Simulation summary

We ran GGA-PBE on rhombohedral C1 Hf1 N3 Ti3 (space group R3m, #160) and found that its calculated band gap is 0.0 eV.
We ran GGA-PBE on orthorhombic C1 N3 Ti4 (space group Cmmm, #65) (+1.6% uniaxial strain parallel to [001]) and found that its lattice constant a is 6.014 Å, its lattice constant b is 8.524 Å, its lattice constant c is 3.065 Å, its density is 5.189 g/cm³, its mean distance to the nearest neighbour is 2.126 Å and its shortest distance from C to its first shell of neighbours is 2.112 Å.